Computed values

- chalcopyrite CdSiAs2 (I-42d): r²SCAN+rVV10, quasi-harmonic to first order r²SCAN linear thermal expansion coefficient α_c at 300 K -0.1 ppm/K